Calculated properties

* low-density a-InGaZnO4 (ρ = 4.75 g/cm³), In atom (bonded to 5 O; 3.00 Å from the defect) at interstitial H (charge -1; as H on metal; nearest metals Ga at 1.5 Å, In at 3.0 Å, Ga at 3.2 Å, Ga at 3.4 Å and Ga at 3.5 Å): HSE06 on r2SCAN geometries (remark: such values missed their lab check, which had only other elements; a learned potential made the glass; usually not the lowest form at this charge) quadrupole coupling C_Q of ¹¹⁵In 237 MHz
* amorphous In2O3, In atom (bonded to 6 O; to 5 O without the defect; 2.89 Å from the defect) at interstitial H (charge +1; as a hydroxyl; nearest metals In at 2.4 Å, In at 2.4 Å, In at 2.8 Å, In at 2.9 Å and In at 3.3 Å): LAK on r2SCAN geometries (remark: such values missed their lab check, which had only other elements; a learned potential made the glass; the sign means little, as η is near 1) quadrupole coupling C_Q of ¹¹⁵In 179 MHz
* a-In–Ga–Zn–O with cation ratio In:Ga:Zn = 2:1:1, In atom (with a share of the trapped electrons; neighbours O at 2.11, 2.18, 2.26 and 2.40 Å; nearest metal In at 3.18 Å; 1.63 Å from the defect) at an O vacancy (charge 0; the missing O was bonded to 2 In and 1 Ga; nearest metals In at 1.6 Å, In at 1.8 Å, In at 2.7 Å, Ga at 2.8 Å and Ga at 3.4 Å): HSE06 on r2SCAN geometries (remark: such values missed their lab check, which had only other elements; a learned potential made the glass) quadrupole coupling C_Q of ¹¹⁵In -203 MHz, field-gradient asymmetry η 0.27
* a-In–Ga–Zn–O with cation ratio In:Ga:Zn = 3:1:2, In atom (bonded to 4 O and 2 H; to 5 O without the defect; 2.05 Å from the defect) at an O vacancy holding two H (charge 0; as two H on metals; the missing O was bonded to 2 In and 1 Ga; nearest metals Ga at 1.8 Å, In at 2.1 Å, In at 2.4 Å, Ga at 3.4 Å and Zn at 3.5 Å): LAK on r2SCAN geometries (remark: such values missed their lab check, which had only other elements; a learned potential made the glass) quadrupole coupling C_Q of ¹¹⁵In 101 MHz
* a-In–Ga–Zn–O with cation ratio In:Ga:Zn = 2:1:3, In atom (bonded to 6 O; 3.05 Å from the defect) at interstitial H (charge -1; as H on metal; nearest metals Zn at 1.7 Å, In at 2.0 Å, Zn at 3.0 Å, In at 3.0 Å and Zn at 3.5 Å): HSE06 on r2SCAN geometries (remark: such values missed their lab check, which had only other elements; a learned potential made the glass; usually not the lowest form at this charge) quadrupole coupling C_Q of ¹¹⁵In -327 MHz
* a-In–Ga–Zn–O with cation ratio In:Ga:Zn = 4:2:3, In atom (bonded to 5 O; to 6 O without the defect; 2.60 Å from the defect) at an O vacancy (charge +2; the missing O was bonded to 2 In and 2 Ga; nearest metals Ga at 2.3 Å, In at 2.3 Å, Ga at 2.6 Å, In at 2.6 Å and In at 3.4 Å): HSE06 on r2SCAN geometries (remark: such values missed their lab check, which had only other elements; a learned potential made the glass; the sign means little, as η is near 1) quadrupole coupling C_Q of ¹¹⁵In -321 MHz
* amorphous In-Ga oxide (In:Ga = 2:1), In atom (bonded to 5 O; 2.75 Å from the defect) at interstitial H (charge -1; as a hydroxyl; nearest metals Ga at 2.4 Å, In at 2.7 Å, In at 2.8 Å, In at 2.8 Å and In at 3.2 Å): LAK on r2SCAN geometries (remark: such values missed their lab check, which had only other elements; a learned potential made the glass; it may ionize in a larger cell; metals trap two of the electrons, and in HSE06 such forms are almost never as stable as charge +1) quadrupole coupling C_Q of ¹¹⁵In 135 MHz
* a-In–Ga–Zn–O with cation ratio In:Ga:Zn = 2:3:1, In atom (neighbours O at 2.10, 2.12, 2.22, 2.25 and 2.64 Å; H at 1.79 Å; nearest metal Ga at 3.25 Å; 1.79 Å from the defect) at interstitial H (charge -1; as H on metal; nearest metals In at 1.8 Å, Ga at 1.8 Å, Zn at 2.8 Å, Ga at 3.0 Å and In at 3.1 Å): DFT (r2SCAN) (remark: such values missed their lab check, which had only other elements; a learned potential made the glass; usually not the lowest form at this charge) quadrupole coupling C_Q of ¹¹⁵In -295 MHz, field-gradient asymmetry η 0.17
* a-InGaO (In:Ga = 1:1), In atom (bonded to 5 O; to 6 O without the defect; 2.58 Å from the defect) at an O vacancy (charge +2; the missing O was bonded to 3 In and 1 Ga; nearest metals In at 2.2 Å, Ga at 2.3 Å, In at 2.5 Å, In at 2.6 Å and Ga at 3.8 Å): LAK on r2SCAN geometries (remark: such values missed their lab check, which had only other elements; a learned potential made the glass) quadrupole coupling C_Q of ¹¹⁵In 262 MHz
* a-In–Ga–Zn–O with cation ratio In:Ga:Zn = 10:1:1, In atom (bonded to 4 O and 1 H; to 5 O without the defect; 2.01 Å from the defect) at an O vacancy holding one H (charge +1; as H on metal; the missing O was bonded to 4 In; nearest metals In at 2.2 Å, In at 2.2 Å, In at 2.5 Å, In at 3.1 Å and Zn at 3.4 Å): DFT (r2SCAN) (remark: such values missed their lab check, which had only other elements; a learned potential made the glass; the sign means little, as η is near 1) quadrupole coupling C_Q of ¹¹⁵In -172 MHz, field-gradient asymmetry η 0.97
* amorphous In-Ga-Zn oxide (In:Ga:Zn = 5:1:3), In atom (bonded to 5 O; 2.87 Å from the defect) at an O vacancy (charge +2; the missing O was bonded to 3 In and 1 Zn; nearest metals Zn at 2.1 Å, In at 2.5 Å, In at 2.8 Å, In at 2.9 Å and Zn at 3.2 Å): LAK on r2SCAN geometries (remark: such values missed their lab check, which had only other elements; a learned potential made the glass; includes a lasting rearrangement of the glass) quadrupole coupling C_Q of ¹¹⁵In -112 MHz
* a-InZnO (In:Zn = 5:1), In atom (with a share of the trapped electrons; neighbours O at 2.13, 2.25, 2.26 and 2.40 Å; nearest metal In at 2.89 Å; 1.94 Å from the defect) at an O vacancy holding one H (charge -1; as H on metal; the missing O was bonded to 3 In; nearest metals In at 1.9 Å, In at 2.0 Å, In at 2.4 Å, In at 2.7 Å and Zn at 4.0 Å): HSE06 on r2SCAN geometries (remark: such values missed their lab check, which had only other elements; a learned potential made the glass; the structure isn't a minimum in HSE06; it may ionize in a larger cell; metals trap two of the electrons, and in HSE06 such forms are almost never as stable as charge +1) quadrupole coupling C_Q of ¹¹⁵In -239 MHz, field-gradient asymmetry η 0.78
* a-InZnO (In:Zn = 1:5), In atom (with a share of the trapped electrons; neighbours O at 2.19, 2.22, 2.26 and 2.26 Å; nearest metal Zn at 2.78 Å; 1.53 Å from the defect) at an O vacancy (charge 0; the missing O was bonded to 3 In and 2 Zn; nearest metals In at 1.5 Å, Zn at 2.2 Å, Zn at 2.3 Å, In at 2.6 Å and In at 2.6 Å): HSE06 on r2SCAN geometries (remark: such values missed their lab check, which had only other elements; a learned potential made the glass; the sign means little, as η is near 1) quadrupole coupling C_Q of ¹¹⁵In -97 MHz, field-gradient asymmetry η 0.84
* a-In–Ga–Zn–O with cation ratio In:Ga:Zn = 1:2:1, In atom (bonded to 6 O at 2.14 to 2.41 Å), undefected host, quenched structure no. 2: DFT (r2SCAN) (remark: such values missed their lab check, which had only other elements; a learned potential made the glass) quadrupole coupling C_Q of ¹¹⁵In 212 MHz, field-gradient asymmetry η 0.62
* a-In–Ga–Zn–O with cation ratio In:Ga:Zn = 3:1:1, In atom (bonded to 5 O at 2.10 to 2.20 Å), undefected host, quenched structure no. 2: DFT (r2SCAN) (remark: such values missed their lab check, which had only other elements; a learned potential made the glass) quadrupole coupling C_Q of ¹¹⁵In -215 MHz, field-gradient asymmetry η 0.49
* a-In–Ga–Zn–O with cation ratio In:Ga:Zn = 1:1:2, In atom (bonded to 6 O at 2.09 to 2.31 Å), undefected host, quenched structure no. 1: HSE06 on r2SCAN geometries (remark: such values missed their lab check, which had only other elements; a learned potential made the glass; the sign means little, as η is near 1) quadrupole coupling C_Q of ¹¹⁵In 234 MHz
* a-In–Ga–Zn–O with cation ratio In:Ga:Zn = 2:2:1, In atom (bonded to 6 O; 3.38 Å from the defect) at interstitial H (charge +1; as a hydroxyl; nearest metals Ga at 2.3 Å, Ga at 2.5 Å, Ga at 2.5 Å, In at 2.6 Å and Zn at 3.0 Å): DFT (r2SCAN) (remark: such values missed their lab check, which had only other elements; a learned potential made the glass) quadrupole coupling C_Q of ¹¹⁵In -199 MHz, field-gradient asymmetry η 0.39
* amorphous In-Ga oxide (In:Ga = 3:1), In atom (neighbours O at 2.16, 2.19, 2.20, 2.21 and 2.25 Å; H at 1.81 Å; nearest metal In at 3.24 Å; 1.81 Å from the defect) at interstitial H (charge -1; as H on metal; nearest metals In at 1.8 Å, In at 2.1 Å, In at 3.1 Å, In at 3.5 Å and In at 3.7 Å): LAK on r2SCAN geometries (remark: such values missed their lab check, which had only other elements; a learned potential made the glass; usually not the lowest form at this charge; the sign means little, as η is near 1) quadrupole coupling C_Q of ¹¹⁵In -204 MHz, field-gradient asymmetry η 0.95
* amorphous In-Ga-Zn oxide (In:Ga:Zn = 4:1:1), In atom (bonded to 5 O at 2.06 to 2.21 Å), defect-free, quenched sample 1: LAK on r2SCAN geometries (remark: such values missed their lab check, which had only other elements; a learned potential made the glass) quadrupole coupling C_Q of ¹¹⁵In -248 MHz
* a-In–Ga–Zn–O with cation ratio In:Ga:Zn = 1:1:4, In atom (bonded to 6 O at 2.06 to 2.34 Å), undefected host, quenched structure no. 4: LAK on r2SCAN geometries (remark: such values missed their lab check, which had only other elements; a learned potential made the glass) quadrupole coupling C_Q of ¹¹⁵In -249 MHz
* amorphous In-Zn oxide (In:Zn = 2:1), In atom (bonded to 5 O; 2.73 Å from the defect) at interstitial H (charge -1; as a hydroxyl; nearest metals In at 2.6 Å, Zn at 2.7 Å, In at 2.7 Å, In at 2.7 Å and Zn at 2.8 Å): LAK on r2SCAN geometries (remark: such values missed their lab check, which had only other elements; a learned potential made the glass; it may ionize in a larger cell; metals trap two of the electrons, and in HSE06 such forms are almost never as stable as charge +1) quadrupole coupling C_Q of ¹¹⁵In -218 MHz